| Compound | Space group | System | Functional | Result |
|---|---|---|---|---|
| YbMg2RuH8 | P-3m1 | - | HSE06 | computed VBM–CBM gap 1.94 eV |
| Rb2InP2S7 | C2/m | - | r²SCAN+rVV10 | b-axis electron effective mass 0.56 mₑ; conduction-band effective mass at 4° from the c axis 0.92 mₑ; me* at 4° from the (100) plane normal 19 mₑ |
| LiLa4RhO8 | Cmmm | - | r2SCAN | density of states effective mass for electrons 19 mₑ; electron effective density of states (Nc) at 300 K 2.1e+21 per cm³; ΔE to next CB (same spin) 0.19 eV; effective mass of holes 23 mₑ; valence-band density-of-states effective mass 14 mₑ; hole effective density of states (Nv) at 300 K 1.2e+21 per cm³ |
| KIn5Br6 | C2/m | - | r²SCAN+rVV10 | density of states effective mass for electrons 0.71 mₑ; electron effective density of states (Nc) at 300 K 1.5e+19 per cm³; ΔE to next CB 0.80 eV; effective mass of holes 0.54 mₑ; valence-band density-of-states effective mass 1.1 mₑ; hole effective density of states (Nv) at 300 K 3e+19 per cm³ |
| Sc6IrSe2 | P-62m | 193Ir Mössbauer spectrum | r2SCAN | isomeric shift of iridium referred to Ir metal 2.71 mm/s |
| CrCo6Ga5 | Cmmm | - | r2SCAN | nearest-neighbour Co–Ga distance 2.44 Å; nearest-neighbour Cr–Co distance 2.49 Å |
| Mg2Au6ZnAl | P-1 | - | r2SCAN | ρ × λ (worst axis) 15.2 ×10⁻¹⁶ Ω m² |
| BaVOF5 | Pbcm | - | r2SCAN | n(F 2p) per atom summed over filled states 5.6; barycentre of the filled part of the F 2p band referenced to the valence band edge Ev -1.96 eV |
| Ti5GaSn2 | I4/mcm | - | r2SCAN | dNN(Ga–Ga) 2.56 Å; dNN(Ti–Ti) 2.56 Å; nearest-neighbour Ti–Ga distance 2.73 Å; nearest-neighbour Ti–Sn distance 2.78 Å |
| MnAl6 | Cmcm | - | r2SCAN | C44 77.6 GPa; C55 54.6 GPa; C66 75.5 GPa |
| Ca4Pt3 | R-3m | - | r2SCAN | plasma frequency 2.97 eV; Fermi velocity vF (rms) 4.78 ×10⁵ m/s; product of resistivity and mean free path 27.6 ×10⁻¹⁶ Ω m²; plasma frequency along the direction where it is lowest 2.85 eV; maximum plasma energy ħω_p 3.02 eV; product of bulk resistivity and mean free path (ρ0λ) along the optimal axis 26.9 ×10⁻¹⁶ Ω m² |
| MnSO3 | R-3 | - | r²SCAN+U | magnetic moment per atom 0.00 μ_B/atom |